Calculated properties

r2SCAN+rVV10 gives the reaction O-H* + Mo(cht)(CO)3 → O-Mo(CO)3(cht·H)* (Mo(cht)(CO)3 = tricarbonyl(cycloheptatriene)molybdenum) at a full inhibitor layer of bis(dimethylamino)dimethylsilane (bound by SiMe2(NMe2)2 + H* → SiC4H12N* + C2H7N; 2.1 per nm²), less one molecule per cell, on amorphous SiO₂ with 4.1×10¹⁴ OH/cm² (slab cell with a surface area of 1.45 nm²) (remark: one patch of a glass that a learned potential made; the reference layer relaxed to a lower form; the slab has a lower form) a Bader charge of the reacting O atom at the transition state of -1.50 e, a Bader charge of the reacting H atom at the transition state of 0.30 e, a Bader charge of the reacting Mo atom at the transition state of 1.42 e and a Bader charge of the reacting C atom at the transition state of -0.19 e.